First-principles data

* zinkosite (zinc sulfate), uniaxially strained by +1.6% along [010]: PBEsol longest S bond length in the first coordination shell 1.515 Å, average lateral strain -0.310 %
* MgZn3SSe3 (Pm), (001) in-plane biaxial strain of +2%: r²SCAN longest S bond length in the first coordination shell 2.478 Å, out-of-plane strain normal to (001) -2.635 %
* titanium niobium vanadium sulfide Ti2NbVS8 (Pmmm): PBE longest S bond length in the first coordination shell 2.546 Å
* Bi4SSeTe4 (C2/m), pressure: 2 GPa: PBE+D3(BJ) longest S bond length in the first coordination shell 2.986 Å, relative change in volume ΔV/V0 -4.446 %
* Mo3ReS4Te4 (Pm), pressure: 0.5 GPa: r2SCAN+D3(BJ) longest S bond length in the first coordination shell 2.601 Å, relative change in volume ΔV/V0 -1.139 %
* HgZn3S3Te (Cm), uniaxially strained by -0.75% along [001]: PBEsol longest S bond length in the first coordination shell 2.544 Å, average lateral strain 0.225 %
* Pb10S9Se (C2/m), uniaxially strained by +1.5% along [001]: r²SCAN longest S bond length in the first coordination shell 3.021 Å, average lateral strain -0.459 %
* ZnCd3S4 (Cm), +1% uniaxial strain along [001]: PBEsol longest S bond length in the first coordination shell 2.549 Å, average lateral strain -0.351 %
* alpha-cobalt sulfate: r²SCAN longest S bond length in the first coordination shell 1.496 Å
* demicheleite-(I) (bismuth sulfoiodide): r2SCAN+D3(BJ) longest S bond length in the first coordination shell 2.751 Å
* rubidium iron sulfide RbFe2S3 (Cmcm), uniaxially strained by +0.8% along [100]: PBE longest S bond length in the first coordination shell 2.192 Å, average lateral strain -0.245 %
* potassium thioantimonate (Cmc2_1): PBE longest S bond length in the first coordination shell 2.376 Å
* hafnium zirconium sulfide Hf2ZrS6 (C2/m), (001) in-plane biaxial strain of +1.5%: PBE+D3(BJ) longest S bond length in the first coordination shell 2.570 Å, out-of-plane strain normal to (001) -0.603 %
* Mo2VReS8 (Pmm2), +1% biaxial strain in the (010) plane: PBE+D3(BJ) longest S bond length in the first coordination shell 2.417 Å, out-of-plane strain normal to (010) -0.192 %
* zirconium tin sulfide ZrSn2S6 (C2/m), (001) in-plane biaxial strain of -2.25%: r2SCAN+D3(BJ) longest S bond length in the first coordination shell 2.584 Å, out-of-plane strain normal to (001) 1.474 %
* WMoS2Se2 (Cm), uniaxially strained by +0.8% along [010]: PBE+D3(BJ) longest S bond length in the first coordination shell 2.416 Å, average lateral strain -0.172 %
* Cu2SnS3 (Cm), +2% uniaxial strain along [100]: r²SCAN longest S bond length in the first coordination shell 2.532 Å, average lateral strain -0.714 %
* CdZn2S3 (Imm2), -0.5% biaxial strain in the (100) plane: PBE longest S bond length in the first coordination shell 2.555 Å, out-of-plane strain normal to (100) 0.400 %
* barium yttrium gallium sulfide Ba2YGaS5 (Cmc2_1): PBEsol longest S bond length in the first coordination shell 2.676 Å
* hafnium tin sulfide HfSnS4 (Cmmm), uniaxially strained by -0.75% along [100]: PBEsol longest S bond length in the first coordination shell 2.631 Å, average lateral strain 0.109 %
* GeAs2STe3 (Imm2), pressure: 2 GPa: PBE longest S bond length in the first coordination shell 2.341 Å, relative change in volume ΔV/V0 -4.894 %
* BiInS2Te (Imm2), at 1 GPa: PBE longest S bond length in the first coordination shell 2.671 Å, relative change in volume ΔV/V0 -13.36 %
* CaFeOS (Cmc21), at 4 GPa: PBE longest S bond length in the first coordination shell 2.296 Å, relative change in volume ΔV/V0 -5.231 %
* SnGe3S2Se2 (Imm2), pressure: 2 GPa: PBE longest S bond length in the first coordination shell 2.723 Å, relative change in volume ΔV/V0 -7.196 %